| Crystal | Space group | System | measured | Functional | Result |
|---|---|---|---|---|---|
| L12 MnPd3 | Pm-3m | - | - | Meep, on r²SCAN | extinction ratio of the wire-grid polariser at a wavelength of 193 nm 9.0 dB; WGP transmission T (λ = 193 nm) 23 % |
| Ba4Ti3O10 | I4/mmm | - | - | r2SCAN | ρ_calc 6.03 g/cm^3; E_hull (compound itself excluded from the hull) 8 meV per atom; E_coh 6.31 eV atom⁻¹ |
| B3N6NaSr4(3 1 0) | Im-3m | - | - | r2SCAN | E_surf 1.2 J m⁻² |
| InRhSc2 | Fm-3m | - | - | r²SCAN+rVV10 | total magnetic moment per atom 0.0 Bohr magnetons per atom |
| AuScSe2 | R-3m | - | - | HSE06 | calculated energy gap 1.7 eV |
| B2 AlCo | Pm-3m | - | Young's modulus = 294 GPa (B2) | r2SCAN | elastic shear modulus 137 GPa; elastic modulus (E) 327 GPa |
| pseudowollastonite-type SrGeO3 | C2/c | - | - | r2SCAN | elastic shear modulus 38 GPa; elastic modulus (E) 97 GPa |
| GeLiMg | F-43m | - | - | r2SCAN | bulk elastic modulus 41 GPa |
| BaCa2RhO5 | Immm | - | - | r2SCAN | elastic shear modulus 73 GPa; elastic modulus (E) 185 GPa |
| N5Sc4Ta | Immm | - | - | r2SCAN | r2SCAN square-wire resistivity ρ (w = 8 nm, T = 300 K) 37.3 μΩ-cm |
| Ca2IrO6Ru | C2/m | - | - | r2SCAN | maximum magnetic moment on an individual atom 1.04 μB; magnetisation μ_0M 0.00 T; magnitude of the spin polarisation of the Fermi-level density of states 0.00 %; ferromagnetic stabilization energy relative to the lowest competing magnetic order -96 meV per magnetic atom |
| Cd2Cs3F7 | I4/mmm | - | - | BSE on r²SCAN | linear dichroism at the F 1s absorption edge 1.84 Mb; BSE core-exciton binding energy of the first F K-edge peak 0.9 eV |
| Mo3Ta5 | P4/mmm | - | - | r2SCAN | calculated energy gap 0.0 eV |
| Mo2VW2(0 1 0) | C2/m | - | - | r2SCAN | work function φ 4.7 eV |
| ClNZn2(2 1 0) | Pna21 | - | - | r2SCAN | E_surf 0.8 J m⁻² |
| SSb5Sc6 | C2/m | - | - | linear response in r²SCAN | electron-phonon coupling strength 0.16 |
| Ca8N5 | F-43m | - | - | r2SCAN | bulk elastic modulus 57 GPa |
| BaBi2O5 | Cmcm | - | - | r2SCAN | bulk elastic modulus 99 GPa |
| MnFe2Ge2 | Pmma | (011) surface | - | r2SCAN | E_surf 1.6 J m⁻² |
| CaCoSi2 | Cmcm | - | - | r2SCAN | ρ_calc 3.88 g/cm^3; E_hull (compound itself excluded from the hull) 68 meV per atom; E_coh 4.51 eV atom⁻¹; total density of states (TDOS) at E_F 0.53 per eV per atom |
| Ag2GeMgS4(1 1 0) | I-4 | - | - | r2SCAN | E_surf 0.6 J m⁻² |
| O3SrZn2 | Immm | - | - | a thermal average over PBEsol's bands (fitted to HSE06's) | electron conductivity effective mass (HSE06) 0.318 m_0; hole transport effective mass m*_σ from HSE06 bands 1.127 m_0 |
| O2Sn | Fd-3m | - | O2Sn (tetragonal, P42/mnm): formation enthalpy = -580.7 kJ/mol (298 K) | r2SCAN | ΔH_f -1.3 eV atom⁻¹ |
| MgSb2Te4 | R-3m | - | - | HSE06, with r²SCAN's spin-orbit correction | calculated bandgap of the photodiode absorber 0.49 eV |